First-principles data

We ran HSE on tetragonal Na4CdHgSn2Se8 (P-42m) and found that its V/N is 25.8 Å³ per atom. We ran r²SCAN on the (11-20) facet of rhombohedral Ge9C (R3m) (3.9 Å thick film) and found that its electron affinity χ is 4.38 eV. When cubic ScTaCr4 (F-43m) is calculated with HSE, the density of states within about 0.4 eV of the Fermi energy is 0.399 states/eV per atom. When a nanosheet of orthorhombic TlCrO2Cl2 (Pmm2) (1 ML) is calculated with DFT-LDA, the magnetic moment is 0.50 μB per atom. When tetragonal ordered LaGa0.8Al0.2 (P4/mmm) is calculated with r2SCAN+SOC (remark: doubtful: it includes the strain energy of another functional's geometry), the E_form is -0.58 eV atom⁻¹. We ran PET-OMat-S (machine-learned potential) on the (110) surface of Ti5Zn4Al (P4/mmm) (7.9 Å film) and found that its surface energy γ is 1.59 J/m^2. We ran r²SCAN on Pb substituting for In (site 1 of 2) in BaIn2O4 (P21/m) (1 in 8) and found that its cell length a is 6.444 angstrom, its b-axis lattice constant is 4.374 angstrom, its length of lattice vector c is 8.143 angstrom, its mean dopant-site bond length (CN = 6) is 2.346 angstrom and its change in cell volume per atom is 2.152 %. We ran rev-vdW-DF2 on trigonal Ti2As (P31m) and found that its density of states within about 0.4 eV of the Fermi energy is 0.992 states/eV per atom. We ran r²SCAN on a Ga(In) center in orthorhombic InAl4Te7 (Pmn21) (site fraction 1/4) and found that its cell length a is 17.27 angstrom, its b-axis lattice constant is 7.079 angstrom, its length of lattice vector c is 6.941 angstrom, its mean dopant-site bond length (CN = 7) is 3.579 angstrom and its change in cell volume per atom is -0.116 %. When the (010) facet of triclinic BaVSn2F8 (P-1) (11.0 Å thick film) is calculated with HSE, the calculated E_g is 2.20 eV. When the (100) facet of tetragonal Ti3GaC (P4/mbm) (11.6 Å thick film) is calculated with r²SCAN, the surface energy γ is 2.36 J/m^2. We ran r²SCAN on L12 CrPd3 and found that its density of states within about 0.4 eV of the Fermi energy is 1.060 states/eV per atom and its maximum local spin moment is 3.524 Bohr magnetons. We ran r²SCAN on a Ca(Zr) center (15-fold site) in Mn5Si3-type Zr5Si3 (P63/mcm) (site fraction 1/20) and found that its substitution energy is 1.34 eV. When monoclinic Cs2SeTeS (Cc) is calculated with r²SCAN, the orientationally averaged effective hole mass (harmonic average) is 2.442 m0 and the formation energy referenced to the Cmc21 phases of Cs2SeS2 and Cs2SeTe2 is 20.14 meV per atom. We ran r²SCAN on a neutral Cr vacancy (8-fold site) in Cr8Rh (I4/mmm) (27-atom cell) and found that its average outward relaxation of the first-neighbor shell around the defect is 0.000 angstrom and its maximum atomic displacement in the host lattice is 0.042 angstrom. We ran r²SCAN on the (100) facet of tetragonal Ta2AlO6 (P42/mnm) (9.3 Å thick film) and found that its mean nearest-neighbour (NN) spacing is 1.877 angstrom, its film thickness (nucleus to nucleus) is 8.983 angstrom and its closest atom–atom distance is 1.790 angstrom. We ran r2SCAN+SOC on a neutral N(i) center in orthorhombic Sc5BiTe4 (Immm) (30-atom simulation cell, with respect to the elemental phases) (remark: doubtful: it includes the strain energy of another functional's geometry) and found that its formation energy E_f is -1.95 eV. We ran GGA-PBEsol on monoclinic Ga3Al2P2Sb3 (Cm) and found that its compression modulus is 64 GPa. We ran r²SCAN on a neutral V(Cu) center in monoclinic Sc2CuGa2 (C2/m) (30-atom simulation cell, with respect to the elemental phases) and found that its formation energy E_f is 1.51 eV. We ran GGA-PBEsol on an As(Bi) center in tetragonal Ba2Bi (I4/mmm) (site fraction 1/10) and found that its density of states within about 0.4 eV of the Fermi energy is 0.712 states/eV per atom. When a neutral Si(i) center in rhombohedral Ta2RuNiSi2 (R3m) (24-atom host supercell) is calculated with r²SCAN, the maximum atomic displacement in the host lattice is 2.202 angstrom. We ran HSE on a (100) slab of Pb4CdTe5 (film thickness ~8 Å, {322}-oriented with respect to the parent cubic axes) and found that its electron affinity χ is 3.99 eV. When Cd substituting for Ga (site 2 of 5) in Ga5AlAsSb5 (P3m1) (1 in 15) is calculated with GAM, the calculated E_LUMO − E_HOMO is 0.000 eV. We ran r²SCAN on monoclinic CdGa13N4P10 (C2) and found that its cell length a is 5.190 angstrom, its b-axis lattice constant is 36.66 angstrom and its length of lattice vector c is 5.190 angstrom.